1. Pd2Si3 (P63/mmc): rev-vdW-DF2 near-Fermi-level density of states (DOS, window half-width ≈ 0.2 eV) 0.295 states/eV per atom
2. cubic K2HfTeO6 (Fm-3m, #225), -1.2% uniaxial strain along [001]: SevenNet-l3i5 (machine-learned potential) average volume per atom 13.1 A^3/atom
3. tetragonal yttrium zirconium antimonide (YZrSb) (P4/nmm, #129): r2SCAN near-Fermi-level density of states (DOS, window half-width ≈ 0.2 eV) 0.860 states/eV per atom, direction-averaged Drude plasma frequency 3.316 eV, Drude plasma frequency for light polarized in the basal plane 3.828 eV, unscreened plasma frequency along c 1.918 eV, product of resistivity and electron mean free path, averaged over directions 16.12 10⁻¹⁶ Ω m², basal-plane resistivity scaling figure of merit (ρ_0λ) 12.28 10⁻¹⁶ Ω m²
4. orthorhombic Ti3HfC3N (Amm2, #38), on the lattice of Ti3NbC3N: PBEsol electron-phonon mass enhancement parameter λ 0.346, 300 K electron mean free path 10.71 nm